Computed values

At the GGA-PBEsol level, W2MoO9 (space group P-3m1) (+2.4% biaxial strain in the (11-20) plane, other dimensions held) (remark: doubtful) shows an effective mass of electrons of 0.22 mₑ.
At the PBE+D3 level, rhombohedral Al2B2N3Sb (space group R3m, No. 160) shows a DOS near EF (about ±0.2 eV) of 0.106 states/eV per atom.